First-principles data

compound; space group; case; theory; remark; result
NbSi2; #180; Ir in solid solution, chemical potentials bounded by the elemental phases or spontaneous vacancy formation, competing compounds not considered; RPBE on r2SCAN geometries; the same calculation in r2SCAN missed its lab check; "Q (V_Si mechanism, equilibrium, Nb-rich, from the most stable site) 1.88 eV; equilibrium Ea for Si-vacancy-assisted diffusion from the ground-state site, Si-rich 4.32 eV"
RuSi; #221; Sc in solid solution, chemical potentials bounded by the elemental phases or spontaneous vacancy formation, competing compounds not considered; r2SCAN; this method missed its lab check; "Q (V_Si mechanism, equilibrium, Ru-rich, from the most stable site) 3.56 eV; equilibrium Ea for Si-vacancy-assisted diffusion from the ground-state site, Si-rich 3.83 eV"
TiSi2; Cmcm; dissolved Ag, rich limits set by the pure elements or spontaneous vacancies, ignoring other compounds; RPBE on r2SCAN geometries; the same calculation in r2SCAN missed its lab check; "Q (V_Si mechanism, equilibrium, Ti-rich, from the most stable site) 0.85 eV; equilibrium Ea for Si-vacancy-assisted diffusion from the ground-state site, Si-rich 1.54 eV"
TaSi2; #180; Bi in solid solution, chemical potentials bounded by the elemental phases or spontaneous vacancy formation, competing compounds not considered; r2SCAN; this method missed its lab check; "Q (V_Si mechanism, equilibrium, Ta-rich, from the most stable site) 1.78 eV; equilibrium Ea for Si-vacancy-assisted diffusion from the ground-state site, Si-rich 2.47 eV"